NiCuIn4 (space group I4/mcm) / r²SCAN / Drude plasma frequency 6.34 eV / root mean square (RMS) electron velocity on the Fermi surface 9.26 ×10⁵ m/s / bulk resistivity × electron mean free path 11.7 ×10⁻¹⁶ Ω m² / lowest plasma frequency ω_p 6.23 eV / ħω_p (max) 6.56 eV / figure of merit ρλ along the optimal transport axis 11.1 ×10⁻¹⁶ Ω m²
PbCl2-type BaBrCl (space group Pnma, no. 62) / r2SCAN+rVV10 / ΔE_f -2.8 eV atom⁻¹
ScRuRh2B (space group P4/mmm, no. 123) / r²SCAN / bare Drude plasma energy 4.15 eV / minimum principal-axis bare plasma energy ħω_p,min 3.76 eV / lowest plasmon energy 13.64 eV / solar-weighted absorptance of an optically thick sample 47 % / visible light transmittance of a 10 nm film 17 % / hyperbolic bandwidth 0.00 eV
V2O3F3 (space group Cm) / r2SCAN+U+rVV10 / net magnetization 0.0 μB/atom